We ran PBE0-D3(BJ)//ωB97X-D3(BJ) on gaseous SO (name: sulfur monoxide) (remark: this method's mean absolute error is over its lab check's limit) and found that its adiabatic electron affinity EA_ad is 1.06 eV.